Computed values

- BaRhSb in P21/c, no. 14, 121Sb Mössbauer parameters: r2SCAN+rVV10 δ_IS (Sb, rel. to InSb) 1.24 mm/s, nuclear quadrupole coupling constant of antimony -6.78 mm/s, Sb-site V_zz 15.5 ×10²¹ V/m², asymmetry parameter of the electric field gradient at Sb 0.94
- Ba2NPtSb in P4/mmm, no. 123, 121Sb Mössbauer parameters: r2SCAN+rVV10 δ_IS (Sb, rel. to InSb) 0.14 mm/s, nuclear quadrupole coupling constant of antimony -15.79 mm/s, Sb-site V_zz 36.0 ×10²¹ V/m², asymmetry parameter of the electric field gradient at Sb 0.00
- AsHfSb in P4/nmm, no. 129, 121Sb Mössbauer parameters: DFT (r2SCAN) δ_IS (Sb, rel. to InSb) 0.54 mm/s, nuclear quadrupole coupling constant of antimony -2.65 mm/s, Sb-site V_zz 6.05 ×10²¹ V/m², asymmetry parameter of the electric field gradient at Sb 0.00
- Rb4Sb2Zn in R-3m, no. 166, 121Sb Mössbauer parameters: r2SCAN+rVV10 δ_IS (Sb, rel. to InSb) 0.73 mm/s, nuclear quadrupole coupling constant of antimony -4.68 mm/s, Sb-site V_zz 10.7 ×10²¹ V/m², asymmetry parameter of the electric field gradient at Sb 0.00
- NaCu2SbCl6 in R-3, 121Sb Mössbauer spectrum: r2SCAN+rVV10 δ_IS (Sb, rel. to InSb) -10.58 mm/s, nuclear quadrupole coupling constant of antimony 0.61 mm/s, Sb-site V_zz -1.39 ×10²¹ V/m², asymmetry parameter of the electric field gradient at Sb 0.00
- As2SbSc6Te3 in C2/m, no. 12, 121Sb Mössbauer parameters: DFT (r2SCAN) δ_IS (Sb, rel. to InSb) 1.52 mm/s, nuclear quadrupole coupling constant of antimony -0.98 mm/s, Sb-site V_zz 2.25 ×10²¹ V/m², asymmetry parameter of the electric field gradient at Sb 0.09
- Ge2SbY5 in I4/mcm, no. 140, 121Sb Mössbauer parameters: DFT (r2SCAN) δ_IS (Sb, rel. to InSb) 1.72 mm/s, nuclear quadrupole coupling constant of antimony -0.66 mm/s, Sb-site V_zz 1.50 ×10²¹ V/m², asymmetry parameter of the electric field gradient at Sb 0.00
- La2SbP in P4/mmm, 121Sb Mössbauer spectrum: r2SCAN+rVV10 δ_IS (Sb, rel. to InSb) 0.95 mm/s, nuclear quadrupole coupling constant of antimony 0.46 mm/s, Sb-site V_zz -1.04 ×10²¹ V/m², asymmetry parameter of the electric field gradient at Sb 0.00
- AgSbBr6 in P42/m, 121Sb Mössbauer spectrum: r2SCAN+rVV10 δ_IS (Sb, rel. to InSb) 2.29 mm/s, nuclear quadrupole coupling constant of antimony 1.58 mm/s, Sb-site V_zz -3.61 ×10²¹ V/m², asymmetry parameter of the electric field gradient at Sb 0.04
- Cl6Fr2NaSb in Fm-3m, no. 225, 121Sb Mössbauer parameters: r2SCAN+rVV10 δ_IS (Sb, rel. to InSb) -10.94 mm/s, nuclear quadrupole coupling constant of antimony 0.00 mm/s
- InS2Sb in R-3m, no. 166, 121Sb Mössbauer parameters: r2SCAN+rVV10 δ_IS (Sb, rel. to InSb) -5.78 mm/s, nuclear quadrupole coupling constant of antimony -11.56 mm/s, Sb-site V_zz 26.4 ×10²¹ V/m², asymmetry parameter of the electric field gradient at Sb 0.00
- FrNa2SbS4 in I-42m, 121Sb Mössbauer spectrum: r2SCAN+rVV10 δ_IS (Sb, rel. to InSb) 2.89 mm/s, nuclear quadrupole coupling constant of antimony 0.18 mm/s, Sb-site V_zz -0.41 ×10²¹ V/m², asymmetry parameter of the electric field gradient at Sb 0.00
- ordered RhSb0.25As0.75 in Pm, no. 6, 121Sb Mössbauer parameters: DFT (r2SCAN) δ_IS (Sb, rel. to InSb) 1.08 mm/s, nuclear quadrupole coupling constant of antimony 6.09 mm/s, Sb-site V_zz -13.9 ×10²¹ V/m², asymmetry parameter of the electric field gradient at Sb 0.67
- CuF7Sb in Imma, no. 74, 121Sb Mössbauer parameters: DFT (r2SCAN) δ_IS (Sb, rel. to InSb) 9.73 mm/s, nuclear quadrupole coupling constant of antimony 5.51 mm/s, Sb-site V_zz -12.6 ×10²¹ V/m², asymmetry parameter of the electric field gradient at Sb 0.27
- CuSbY2 in Amm2, no. 38, 121Sb Mössbauer parameters: DFT (r2SCAN) δ_IS (Sb, rel. to InSb) 1.91 mm/s, nuclear quadrupole coupling constant of antimony 3.33 mm/s, Sb-site V_zz -7.59 ×10²¹ V/m², asymmetry parameter of the electric field gradient at Sb 0.34
- tvalchrelidzeite (AsHg3S3Sb), 121Sb Mössbauer parameters: r2SCAN+rVV10 δ_IS (Sb, rel. to InSb) -4.76 mm/s, nuclear quadrupole coupling constant of antimony 10.09 mm/s, Sb-site V_zz -23.0 ×10²¹ V/m², asymmetry parameter of the electric field gradient at Sb 0.21